Computed values

Task: estimate the r²SCAN result for a neutral Sr vacancy in SrYAl4 (space group F-43m) (supercell of 24 atoms).
Answer: average nearest-neighbor outward relaxation at the defect site -0.050 angstrom and greatest distance moved by any host atom 0.228 angstrom

Q: What does r²SCAN give for a neutral Ga vacancy (site 4 of 4) in Ga4AlP3As2 (space group Cm) (supercell of 30 atoms)?
A: The average nearest-neighbor outward relaxation at the defect site is -0.102 angstrom and the greatest distance moved by any host atom is 0.246 angstrom.

Q: What does r²SCAN give for a neutral Ce vacancy in CeNi2Al3 (space group P6/mmm) (supercell of 36 atoms)?
A: The average nearest-neighbor outward relaxation at the defect site is -0.001 angstrom and the greatest distance moved by any host atom is 0.092 angstrom.

Task: estimate the r²SCAN result for a neutral Sn vacancy (site 2 of 3) in AgIn6Au5Sn3 (space group P1) (supercell of 30 atoms).
Answer: average nearest-neighbor outward relaxation at the defect site 0.091 angstrom and greatest distance moved by any host atom 0.251 angstrom

Q: What does r²SCAN give for a neutral Si antisite on the Co site in ThCr2Si2-type LaCo2Si2 (supercell of 25 atoms)?
A: The average nearest-neighbor outward relaxation at the defect site is 0.112 angstrom and the greatest distance moved by any host atom is 0.119 angstrom.

Task: estimate the r²SCAN result for a neutral K antisite on the Cs site in CsKCl2F2 (space group I4mm) (supercell of 30 atoms).
Answer: average nearest-neighbor outward relaxation at the defect site -0.168 angstrom and greatest distance moved by any host atom 0.201 angstrom

Task: estimate the r²SCAN result for a neutral Ca vacancy (next to 6 Sn) in CaGaSn (space group P6_3/mmc) (supercell of 36 atoms).
Answer: average nearest-neighbor outward relaxation at the defect site -0.050 angstrom and greatest distance moved by any host atom 0.075 angstrom

Q: What does r²SCAN give for a neutral N vacancy (next to 2 Ga, 1 Mg and 1 Sn) in MgGaSnN3 (space group Cc) (supercell of 36 atoms)?
A: The average nearest-neighbor outward relaxation at the defect site is 0.016 angstrom and the greatest distance moved by any host atom is 0.205 angstrom.

Q: What does r²SCAN give for a neutral P antisite on the Al site in In2AlP3 (space group C222_1) (supercell of 24 atoms)?
A: The average nearest-neighbor outward relaxation at the defect site is -0.003 angstrom and the greatest distance moved by any host atom is 0.043 angstrom.

Q: What does r²SCAN give for a neutral Cu vacancy in AgCu2Cl4 (space group P-42m) (28-atom cell)?
A: The average nearest-neighbor outward relaxation at the defect site is 0.326 angstrom and the greatest distance moved by any host atom is 0.377 angstrom.

Q: What does r²SCAN give for a neutral Hf vacancy (site 2 of 2) in Hf2ZrN2 (space group R3m) (supercell of 35 atoms)?
A: The average nearest-neighbor outward relaxation at the defect site is 0.105 angstrom and the greatest distance moved by any host atom is 0.125 angstrom.

Q: What does r²SCAN give for a neutral Zn vacancy (site 3 of 3) in CdZn5O6 (space group C2/m) (24-atom cell)?
A: The average nearest-neighbor outward relaxation at the defect site is 0.176 angstrom and the greatest distance moved by any host atom is 0.196 angstrom.

Task: estimate the PBEsol result for a neutral Au vacancy (site 3 of 3) in AuSn3 (space group C2) (supercell of 32 atoms).
Answer: average nearest-neighbor outward relaxation at the defect site -0.093 angstrom and greatest distance moved by any host atom 0.424 angstrom

Q: What does r²SCAN give for a neutral Sc vacancy (site 3 of 3) in Sc5N4 (space group R-3m) (36-atom cell)?
A: The average nearest-neighbor outward relaxation at the defect site is 0.136 angstrom and the greatest distance moved by any host atom is 0.149 angstrom.

Task: estimate the r²SCAN result for a neutral Sn vacancy in Pd3Sn2S2 (space group I2_13) (supercell of 28 atoms) (remark: doubtful: the cells may differ in a second way, such as a distortion that only some of them made, so their differences needn't come from the stated change).
Answer: average nearest-neighbor outward relaxation at the defect site 0.099 angstrom and greatest distance moved by any host atom 0.317 angstrom

Q: What does r²SCAN give for a neutral Ga vacancy in ScGaN2 (space group R-3m) (supercell of 28 atoms)?
A: The average nearest-neighbor outward relaxation at the defect site is 0.142 angstrom and the greatest distance moved by any host atom is 0.148 angstrom.

Q: What does PBEsol give for a neutral Al vacancy (next to 4 Al, 6 Co and 4 Cu) in Co3CuAl2 (space group P4mm) (supercell of 24 atoms)?
A: The average nearest-neighbor outward relaxation at the defect site is -0.048 angstrom and the greatest distance moved by any host atom is 0.166 angstrom.

Q: What does r2SCAN+D3(BJ) give for a neutral Ti vacancy in TiP2S6 (space group R3) (supercell of 36 atoms)?
A: The average nearest-neighbor outward relaxation at the defect site is 0.194 angstrom and the greatest distance moved by any host atom is 0.321 angstrom.

Q: What does r²SCAN give for a neutral Cd vacancy (site 1 of 5) in Cd5ZnS3Se3 (space group P3m1) (supercell of 36 atoms)?
A: The average nearest-neighbor outward relaxation at the defect site is -0.108 angstrom and the greatest distance moved by any host atom is 0.284 angstrom.

Q: What does r²SCAN give for a neutral Ca vacancy in CaZnGe (space group P6_3/mmc) (supercell of 24 atoms)?
A: The average nearest-neighbor outward relaxation at the defect site is -0.037 angstrom and the greatest distance moved by any host atom is 0.116 angstrom.

Q: What does r²SCAN give for a neutral In vacancy (site 1 of 2) in LaYIn6 (space group P-6m2) (supercell of 24 atoms)?
A: The average nearest-neighbor outward relaxation at the defect site is -0.029 angstrom and the greatest distance moved by any host atom is 0.107 angstrom.

Task: estimate the PBEsol result for a neutral In vacancy in TmNi4In (space group F-43m) (supercell of 24 atoms).
Answer: average nearest-neighbor outward relaxation at the defect site -0.008 angstrom and greatest distance moved by any host atom 0.284 angstrom

Task: estimate the r²SCAN result for a neutral Pd vacancy in HfPtPd2 (space group Cmcm) (supercell of 32 atoms).
Answer: average nearest-neighbor outward relaxation at the defect site -0.035 angstrom and greatest distance moved by any host atom 0.074 angstrom

Q: What does r²SCAN give for a neutral Al vacancy (site 2 of 3) in Ga3Al3As5Sb (space group Pm) (supercell of 24 atoms)?
A: The average nearest-neighbor outward relaxation at the defect site is -0.199 angstrom and the greatest distance moved by any host atom is 0.354 angstrom.